Computed values

tetragonal calcium fluoride (space group I4/mmm), neutral Cu interstitial, under +1% of biaxial strain in the (001) plane, 24-atom cell; WC; total magnetic moment per cell 1 Bohr magnetons; maximum spin magnetic moment on a single atom 0.273 Bohr magnetons